DFT results

formula  symmetry  case  functional  calculated electronic band gap [eV]  experimental value
NaTaSO2  P4/mmm  -2% biaxial strain in the (110) plane  DFT-PBE  1.39  -
TbNi4Si  Cmmm  +1% biaxial strain in the (001) plane  DFT-PBE  0.00  -
Hg2SSe  P-4m2  -  DFT (LDA)  0.00  -
Sb2STe2  R3m  -  DFT (LDA)  0.44  -
InGaO3  Cm  -  PBE0@PBE  3.48  InGaO3 (β-Ga2O3 type, C2/m): band gap = 3.3 eV (approximate)
lead monoselenide  -  two-dimensional (2D) nanosheet, biaxial strain ε∥ = +2.4%  optB88-vdW  1.47  -
ZnSnO3  P2/c  -1% biaxial strain in the (001) plane  HSEsol  0.80  ZnSnO3 (phase not stated): band gap = 3.5 eV (1e+20 carriers per cm³)
HfZrCN  P2/m  -  DFT-PBEsol  0.00  -
Ga5AlN6  R3  -1.6% uniaxial strain along [0001]  HSE06@PBE  3.38  -
RuNiGe2  Pmc21  -  DFT (r2SCAN)  0.00  -
ditantalum pentoxide  Cmmm  -  PBE+rVV10L  2.18  Ta2O5 (phase not stated): band gap = 3.9 eV
In4AlAs5  I-4  lattice parameters set to In4AlP5 values  PW91  0.57  -
Ag3In3Sn2  Pmm2  under 2 GPa pressure  DFT-PBE  0.00  -
MgFBr  P63/mmc  +2.4% uniaxial deformation along [1-100], cell otherwise fixed  LAK  4.51  -
beta-trisilicon tetranitride  P63/m  ε_[0001] = +0.8%, uniaxial  DFT (LDA)  3.82  unstrained Si3N4 (amorphous): band gap = 5.0 eV (stoichiometric)
MgPbO2  P4mm  -  rev-vdW-DF2  1.62  -